crystal; system; method; remark; Q_Bader of Cl (ground state) [e]; Bader charge of Cl with the core hole (hole charge included) [e]; core-hole-induced increase in the adsorbate's Bader electron count (overestimates CT); range of initial-state Cl 2p3/2 core-level shifts among like atoms (max − min) [eV]
pristine α-Al₂O₃(0001); "Cl atom (in Cl3Ge; bonded to Ge; one of 2 alike) of reacted GeCl4 (split into Cl3Ge (on Al and O) and Cl (on Al)), coverage 0.73 per nm²"; r2SCAN on r2SCAN+rVV10 geometries; other products may be lower; -0.42; 0.18; 0.19; 0.10